Computed values

tetragonal HfTi4MoSi4 in P4/m, No. 83 (+2.4% strain applied along the [110] axis) was studied in DFT (PBEsol), where its density of states within about 0.2 eV of the Fermi energy equals 0.459 states/eV per atom, its strain-induced change in total energy equals 6.990 meV per atom and its tension-positive uniaxial stress equals 6.212 GPa. Within hybrid DFT (HSE06), cubic Ti3W5 in Im-3m, No. 229 is found to have a density of states within about 0.2 eV of the Fermi energy of 1.047 states/eV per atom. monoclinic Ba2CaNbS6 in C2/m, No. 12 was studied in optPBE-vdW, where its density of states within about 0.2 eV of the Fermi energy equals 0.815 states/eV per atom. Within hybrid DFT (HSE06), VN4 in P-1 (remark: not the ground state) is found to have a density of states within about 0.2 eV of the Fermi energy of 0.074 states/eV per atom, a spin polarisation in the vicinity of the Fermi level of 32.99 % and a largest atomic spin magnetic moment of 2.258 Bohr magnetons. Within WC, La2Al2Pb3Ge in P3m1 (-0.8% uniaxial strain along [11-20]) is found to have a density of states within about 0.2 eV of the Fermi energy of 0.538 states/eV per atom. tetragonal SnGe3 in I-42d, No. 122 was studied in DFT-LDA, where its density of states within about 0.2 eV of the Fermi energy equals 0.035 states/eV per atom. monoclinic YCd4 in P21/m, No. 11 (at the lattice parameters of YGa4) was studied in DFT (PBEsol) (remark: doubtful: a control may not isolate what it is meant to, or may not be quite as described), where its density of states within about 0.2 eV of the Fermi energy equals 0.617 states/eV per atom. tetragonal CaPdAl2Ge in I4mm, No. 107 was studied in HISS, where its density of states within about 0.2 eV of the Fermi energy equals 0.165 states/eV per atom. Within DFT-LDA, rhombohedral NbSeS in R-3m, No. 166 is found to have a density of states within about 0.2 eV of the Fermi energy of 0.643 states/eV per atom. orthorhombic Sc5Sb4S in Immm, No. 71 was studied in DFT (PBEsol), where its density of states within about 0.2 eV of the Fermi energy equals 0.280 states/eV per atom. Within AM05, rock-salt cadmium telluride in Fm-3m, No. 225 ((110)-plane biaxial strain: +0.75%) is found to have a density of states within about 0.2 eV of the Fermi energy of 0.482 states/eV per atom, a Fermi velocity averaged over the Fermi surface of 5.853 10⁵ m/s, a strain-induced change in total energy of 0.698 meV per atom and a mean biaxial stress (tension positive) of 0.569 GPa. Within DFT-LDA, orthorhombic Nb4ReMo in Cmmm, No. 65 (at a pressure of 6 GPa) is found to have a density of states within about 0.2 eV of the Fermi energy of 0.558 states/eV per atom.